Computed values

H-saturated Si(100)-2×1 (two H per dimer, one on each Si), band of the bend of SiH bonded to three Si (4 modes per cell) at the reacting site after the step Si-H* + CoCp2 → Si-C5H5* + CoH(C5H5), 1.2 nm² surface cell by PBEsol (remark: not checked against measurements; the product may have lower forms) → infrared intensity (per cell, field normal to the surface) 0.1 km/mol
Ru(0001), with a quarter layer of O in hcp hollows (2×2), band of the antisymmetric Ru-O stretch of O bonded to Hf and three Ru (2 modes per cell) at the reacting site after the step Hf(NMe2)4 → Hf(NMe2)3* + NMe2*, 1.0 nm² cell by PBEsol (remark: not checked against measurements; the product may have lower forms) → infrared intensity (per cell, field normal to the surface) 0.5 km/mol
(101) surface of α-cristobalite SiO2 with 4.9 Q³ silanols/nm², band of the O-H stretch of OH bonded to Hf (the 3rd highest in wavenumber of 3 such; one mode per cell) at the reacting site after the step O-Hf(C5H5)(OH)2* + H2O → O-Hf(OH)3* + CpH (earlier: HfCp(NMe2)3 binds at O-H and loses NMe2 as HNMe2, then H2O replaces the grafted group's NMe2 with OH, releasing HNMe2 (twice)), 1.6 nm² surface cell by r2SCAN+rVV10 (remark: not checked against measurements; the product may have lower forms) → infrared intensity (per cell, field normal to the surface) 14 km/mol
(NH2 + H)/AlN(10-10) at full coverage (one NH2 atop each surface Al, one H atop each surface N), band of the Al-N stretch of NH2 bonded to Al (the higher in wavenumber of 2 such; one mode per cell) at the reacting site before the step N-H* + MoO2Cl2 → N-MoO2Cl* + HCl, 0.9 nm² surface cell by rev-vdW-DF2 (remark: not checked against measurements; less sure, as it couples to atoms that were held) → infrared intensity (per cell, field normal to the surface) 41 km/mol
hydroxylated monoclinic HfO2(-111), with 2.3 terminal OH and 2.3 bridging OH per nm², band of the symmetric C-H stretch of CH2 bonded to C and Si (one mode per cell) at the reacting site after the step O-H* + Si(nPr)Cl3 → O-Si(nPr)Cl2* + HCl, 1.3 nm² cell by rev-vdW-DF2 (remark: not checked against measurements; the product may have lower forms) → infrared intensity (per cell, field normal to the surface) 0.0 km/mol
clean Mo(110) surface, band of the B-Cl stretch of Cl bonded to B and Mo (mixed with the symmetric Mo-B stretch of B bonded to two Cl and three Mo; one mode per cell) at the reacting site after the step BCl3 → BCl2* + Cl*, 1.1 nm² surface cell by PBEsol (remark: not checked against measurements; the product may have lower forms) → infrared intensity (per cell, field normal to the surface) 18 km/mol
β-Si3N4(0001) with 6.0 NH2 and 6.0 NH per nm², band of the C-C stretch of CH bonded to two C and Ru (mixed with the bend of CH bonded to two C and Ru; the higher in wavenumber of 2 such; 2 modes per cell) at the reacting site after the step N-H* + RuCp2 → N-Ru(C5H5)* + CpH, 1.5 nm² cell by HSE06-D3(BJ) (remark: not checked against measurements; the product may have lower forms) → infrared intensity (per cell, field normal to the surface) 1.1 km/mol
hydroxylated (-111) surface of monoclinic ZrO2 with 4.5 bridging OH groups per nm², band of the bend of OH bonded to two Zr (the higher in wavenumber of 2 such; one mode per cell) at the reacting site before the step O-H* + O-HfCl3* → (O)2HfCl2* + HCl (earlier: HfCl4 binds at O-H and loses Cl as HCl), 1.3 nm² surface cell by r2SCAN+rVV10 (remark: not checked against measurements) → infrared intensity (per cell, field normal to the surface) 0.2 km/mol
α-Al2O3(0001) (hydroxylated, bridging OH: 15.3 nm⁻²), band of the O-H stretch of hydrogen-bonded OH bonded to two Al (the lower in wavenumber of 2 such; one mode per cell) at the reacting site after the step O-H* + SiPh(OMe)3 → O-SiPh(OMe)2* + MeOH, 1.4 nm² surface cell by r2SCAN+rVV10 (remark: not checked against measurements; the product may have lower forms) → infrared intensity (per cell, field normal to the surface) 180 km/mol
TiN(111) with one monolayer of O continuing the lattice at the next N sites, every third O carrying H, band of the bend of OH bonded to three Ti (the lower in wavenumber of 2 such; 5 modes per cell), 0.9 nm² surface cell by PBEsol (remark: not checked against measurements; an idealized termination) → infrared intensity (per cell, field normal to the surface) 0.2 km/mol
clean Ir(111) surface, band of the symmetric Pt-C stretch of CH3 bonded to Pt (one mode per cell) at the reacting site after the step Pt(MeCp)Me3 → Pt(MeCp)Me2* + Me*, 1.0 nm² surface cell by rev-vdW-DF2 (remark: not checked against measurements; other bonds also changed, which the equation doesn't show; the product may have lower forms) → infrared intensity (per cell, field normal to the surface) 0.0 km/mol
InGaZnO4 (amorphous, surface OH: 6.9 nm⁻²), band of the O-H stretch of OH bonded to Ga and In (one mode per cell) at the reacting site after the step O-SiH2(NEt2)* + H2O → O-SiH2(OH)* + HNEt2 (earlier: SiH2(NEt2)2 binds at O-H and loses NEt2 as HNEt2), 1.2 nm² surface cell by r2SCAN+rVV10 (remark: not checked against measurements; one small patch, and a learned potential made the glass; the product may have lower forms) → infrared intensity (per cell, field normal to the surface) 30 km/mol
bare Rh(111), band of the symmetric C-H stretch of CH3 bonded to O (one mode per cell) at the reacting site before the step OMe* + H* → MeOH (earlier: MeOH dissociates at a bond to H), 1.0 nm² cell by rev-vdW-DF2 (remark: not checked against measurements) → infrared intensity (per cell, field normal to the surface) 20 km/mol
clean (001) surface of Si0.5Ge0.5, 2×1-reconstructed, band of the antisymmetric Ge-H stretch of GeH3 bonded to Si (one mode per cell) at the reacting site after the step GeH4(g) → GeH3* + H* (at the two atoms of one dimer (bare Si and bare Si)), 2.5 nm² surface cell by rev-vdW-DF2 (remark: not checked against measurements; the product may have lower forms) → infrared intensity (per cell, field normal to the surface) 1.4 km/mol
bare (10-10) surface of GaN, band of the rock of CH3 bonded to N (the 3rd highest in wavenumber of 3 such; one mode per cell) at the reacting site after the step SiMe3(NMe2) → SiMe3* + NMe2*, 1.0 nm² surface cell by PBEsol (remark: not checked against measurements; the product may have lower forms; rough, from few k-points) → infrared intensity (per cell, summed over both in-plane directions) 0.9 km/mol
(OH + H)/GaAs(110) at full coverage (one OH atop each surface Ga, one H atop each surface As), band of the bend of OH bonded to Ga (the lower in wavenumber of 2 such; 2 modes per cell) at the reacting site after the step O-H* + MoO2Cl2 → O-MoO2Cl* + HCl, 1.4 nm² surface cell by r2SCAN+rVV10 (remark: not checked against measurements; the product may have lower forms) → infrared intensity (per cell, field normal to the surface) 53 km/mol